formula  space group  method  computed band gap [eV]
TiMn2C2  R-3m  r2SCAN meta-GGA  0.00
Na8TiO6  I-4  r2SCAN meta-GGA  2.98